According to r2SCAN, Hf2TiSiO8 (#10) (external pressure of 3 GPa) has a unit-cell parameter a of 4.581 Å, a unit-cell edge length b of 3.026 Å, a lattice parameter c of 9.203 Å, a ρ of 7.303 g/cm^3, a mean nearest-neighbour distance of 1.904 Å and a minimum first-shell coordination distance d_min of Hf of 2.016 Å.
At the SevenNet-l3i5+D3(BJ) (machine-learned potential) level, Bi4As2S3 (#164) shows a G_VRH of 21.73 GPa, a Hill-averaged Young's modulus of 56.24 GPa, a second-order elastic constant C11 of 86.15 GPa, a second-order elastic constant C12 of 32.93 GPa, a second-order elastic constant C13 of 35.03 GPa and a second-order elastic constant C33 of 48.19 GPa.
According to HISS, Ti4CoCu8Al3 (#123) (-0.8% (001) biaxial strain) (remark: doubtful: the cells may be in different spin or electronic states, so their differences needn't come from the stated change) has a D(E) averaged from about 0.4 eV below to about 0.4 eV above EF of 0.348 states/eV per atom, a spin polarization near the Fermi level of 8.85 % and a maximum spin magnetic moment on a single atom of 2.163 Bohr magnetons.
According to WC, Ti6O (#162) (under uniaxial strain of -1% in the [0001] direction) has a D(E) averaged from about 0.2 eV below to about 0.2 eV above EF of 0.765 states/eV per atom.
According to PET-OMat-S (machine-learned potential), Ir4ZnGa3 (R-3m) has a K0 of 213 GPa.
At the r²SCANh level, SnPb2TeO4Br2 (#38) (+2.4% (100) biaxial strain) shows a theoretical min. direct gap of 2.518 eV.
At the MS0 level, MgAgAlSe3 (#8) shows a hole effective mass (harmonic mean over directions) of 0.974 mₑ.
At the r2SCAN level, Nb2Ru5Ni (Pmmm) shows a ρ of 11.01 g/cm^3, a mean nearest-neighbour distance of 2.691 Å, a unit-cell parameter a of 3.834 Å, a unit-cell edge length b of 3.848 Å, a lattice parameter c of 7.666 Å and a ⟨dNN⟩ (Ni site, 12-fold coordination) of 2.699 Å.
At the SOGGA level, SnGaF5 (#15) shows a 50th-percentile optical transition energy of 7.478 eV.
At the PBEsol level, Sc2Au2Zn3 (#12) (-2.4% (100) biaxial strain) shows a cell volume per atom of 16.9 A^3/atom.
According to PBEsol, La8P3NS3 (#166) (-2% (10-10) biaxial strain) has a D(E) averaged from about 0.4 eV below to about 0.4 eV above EF of 0.591 states/eV per atom, an elastic strain energy of 8.047 meV per atom and an average in-plane normal stress (+ tensile, − compressive) of -2.454 GPa.
At the r2SCAN level, CeSi2 (#141) (remark: doubtful: the result may have an error that comes from the set-up or the analysis) shows a D(E) averaged from about 0.4 eV below to about 0.4 eV above EF of 1.622 states/eV per atom.
According to r2SCAN, LaHg2Cd (#225) (using the LaHg2Tl cell parameters) has a polycrystalline longitudinal elastic wave velocity vl of 2.487 km s⁻¹, a polycrystalline transverse sound velocity of 1.101 km s⁻¹ and a Debye temperature from elastic constants of 123.7 K.
According to r2SCAN, SrVAlS4 (#125) has an E_f of -1.57 eV/atom.
At the HISS level, Sc2RhCu (#225) shows a K0 of 121 GPa.
At the HSE06 level, MgHgTe2 (#31) (under uniaxial strain of +1.5% in the [010] direction) shows a maximum first-shell Hg–neighbour separation r_max of 2.858 Å and a strain averaged over the two transverse directions of -0.486 %.
According to r2SCAN, Re3Ir (#221) (using the Mn3Ir cell parameters) has a theoretical energy gap of 0.00 eV.
According to HSE06+D3(BJ), CH3F (#14) has a theoretical energy gap of 8.90 eV.
According to HSE06, V2FePtNi4Pd4 (#1) (remark: doubtful: the cell isn't fully relaxed) has a cell volume per atom of 13.8 A^3/atom.
At the PBEsol level, Pt3AuSn8 (R-3) shows a cell volume per atom of 23.4 A^3/atom.
According to PBEsol, MgSc3Au2 (#123) has an E_f of -0.57 eV/atom.
At the LDA level, C5H12O4 (#82) (external pressure of 8 GPa) shows an electron effective mass m* of 0.81 mₑ.
At the SevenNet-l3i5 (machine-learned potential) level, Hf3VFe4 (#123) shows a G_VRH of 28.72 GPa, a Hill-averaged Young's modulus of 82.17 GPa, a second-order elastic constant C11 of 266.7 GPa, a second-order elastic constant C12 of 148.3 GPa, a second-order elastic constant C13 of 161.9 GPa and a second-order elastic constant C33 of 301.2 GPa.
At the SevenNet-l3i5 (machine-learned potential) level, Ti2AlC (#160) shows a cell volume per atom of 14.0 A^3/atom.